PBE predicts that a neutral gallium vacancy defect in a sheet of InGaSe2 (supercell of 32 atoms) has a net spin moment of the cell of 0.966 μB and a largest spin moment on one atom of 0.028 μB.
PBE gives a substitutional niobium impurity at the molybdenum site in a sheet of ZrMo2O8 (Nb doping level: 16.7%) a net spin moment of the cell of 1 μB.
r2SCAN predicts that a substitutional indium impurity at the zinc site (site 3 of 4) in MgZn2S3 [R3m, #160] (1 of 16 replaced) (remark: doubtful: the moment doesn't fit the electron count, so bands are partly filled on this k-mesh) has a net spin moment of the cell of 0.778 μB and a largest spin moment on one atom of 0.161 μB.
vdW-DF-cx gives Si substituting for As (next to 1 Al and 3 In) in In2GaAl2As5 [Cm] (1 in 15) (remark: doubtful) a net spin moment of the cell of 0.001 μB and a largest spin moment on one atom of 0.000 μB.